Simulation summary

YSc3(BO3)4 (space group P-1), at 600 K / DFT-r2SCAN / lattice thermal conductivity κ_L 4.0 W m⁻¹ K⁻¹ / k_L (no isotope scattering) 4.1 W m⁻¹ K⁻¹ / lattice thermal conductivity at a crystallite size of 100 nm 3.5 W m⁻¹ K⁻¹ / thermal diffusivity of the lattice 1.2 mm²/s / isochoric heat capacity Cv 3.36 MJ/(m³ K) / heat-capacity-weighted anharmonic phonon linewidth as a percentage of frequency 3.4